{"formula": "Sr₄Bi₂O", "sg": "I4/mmm", "case": "(100) facet, 12.6 Å thick", "xc": "DFT-PBEsol", "workfunction [eV]": 2.24}
{"formula": "IrPtGe₂", "sg": "Pmn2₁", "case": "(100) facet, 9.1 Å thick", "xc": "DFT (LDA)", "workfunction [eV]": 5.08}
{"formula": "RuNiAl2", "sg": "P4/mmm", "case": "(110) surface, 10.5 Å film", "xc": "DFT-r2SCAN", "workfunction [eV]": 4.85}
{"formula": "Y2C2IBr", "case": "Cl substituting for Br in a sheet, 1 in 4", "xc": "DFT-r2SCAN", "remark": "doubtful", "workfunction [eV]": 4.28}
{"formula": "TiMoN₂", "sg": "P3̄m1", "case": "(101̄0) facet, 9.8 Å thick", "xc": "DFT-PBE", "workfunction [eV]": 4.19}
{"formula": "Ta₂CSe", "sg": "Imm2", "case": "(010) facet, 4.8 Å thick", "xc": "DFT-r2SCAN", "workfunction [eV]": 4.60}
{"formula": "YNiC₂", "sg": "Amm2", "case": "(010) facet, 6.7 Å thick", "xc": "DFT (LDA)", "workfunction [eV]": 4.58}
{"formula": "Ru2GeSi", "sg": "P21", "case": "(100) surface, 14.4 Å film", "xc": "DFT (LDA)", "workfunction [eV]": 4.77}
{"formula": "ZrTa₂C₃", "sg": "P2₁/m", "case": "(100) facet, 5.5 Å thick", "xc": "DFT-PBEsol", "workfunction [eV]": 3.60}
{"formula": "CdGeSe₂", "sg": "R3m", "case": "2D form, layer count 4", "xc": "DFT (LDA)", "remark": "doubtful", "workfunction [eV]": 6.15}
{"formula": "hafnium(IV) carbide", "case": "film, in (001) orientation,, roughly 12 Å in thickness, outermost Hf sites occupied by Zr", "xc": "DFT-r2SCAN", "workfunction [eV]": 3.84}
{"formula": "RuNi", "case": "(110) film, about 9 Å thick ({100} on the underlying cubic axes), with W for the outermost Ru", "xc": "PW91", "workfunction [eV]": 4.22}